{"formula": "(benzene)(1,3-cyclohexadiene)ruthenium adsorbed on Si(100)-(2×1), with one Cl on each dimer atom", "case": "associative (non-dissociative) adsorption at 0.85 nm⁻²", "xc": "r²SCAN+rVV10", "remark": "the gap nearly closes, so it's sensitive to the cell and method", "E_def(surface) [eV]": 0.00, "adsorbate contribution to the deformation energy [eV]": 0.01, "adsorbate-surface interaction energy relative to the deformed fragments [eV]": -0.59, "E_c^nl contribution to E_ads [eV]": -0.42}
{"formula": "HfCp2Cl2 adsorbed on α-cristobalite SiO2(101) with 4.9 single silanols per nm²", "case": "associative (non-dissociative) adsorption at 0.61 nm⁻²", "xc": "r²SCAN+rVV10", "E_def(surface) [eV]": 0.17, "adsorbate contribution to the deformation energy [eV]": 0.02, "adsorbate-surface interaction energy relative to the deformed fragments [eV]": -1.10, "E_c^nl contribution to E_ads [eV]": -0.45}
{"formula": "imidazole adsorbed on hydroxylated monoclinic HfO2(-111), with 2.3 terminal OH and 2.3 bridging OH per nm²", "case": "associative (non-dissociative) adsorption at 0.76 nm⁻²", "xc": "r²SCAN+rVV10", "E_def(surface) [eV]": 0.27, "adsorbate contribution to the deformation energy [eV]": 0.04, "adsorbate-surface interaction energy relative to the deformed fragments [eV]": -1.98, "E_c^nl contribution to E_ads [eV]": -0.33}